Calculated properties

PbGa2Te4 (#66)
functional: PET-OMat-S (machine-learned potential)
remark: without LO-TO splitting
top zone-centre optical mode: 221 cm^-1